Computed values

When a substitutional palladium impurity at the niobium site in tetragonal niobium trialuminide in I4/mmm (chemical-potential range limited by precipitation of the pure elements or by vacancies forming spontaneously, without other compounds as competing phases) is calculated with PBEsol on r²SCAN geometries (remark: not checked against measurements), the defect formation energy of dissolved Pd, Nb-rich chemical potentials, bulk Pd reference is 0.49 eV and the defect formation energy of dissolved Pd, Al-rich chemical potentials, bulk Pd reference is -1.21 eV.
We ran PBEsol on r²SCAN geometries on a substitutional iridium impurity at the tungsten site in hexagonal tungsten carbide in P6̄m2 (chemical-potential range limited by precipitation of the pure elements or by vacancies forming spontaneously, without other compounds as competing phases) (remark: not checked against measurements) and found that its defect formation energy of dissolved Ir, W-rich chemical potentials, bulk Ir reference is 1.90 eV and its defect formation energy of dissolved Ir, C-rich chemical potentials, bulk Ir reference is 1.41 eV.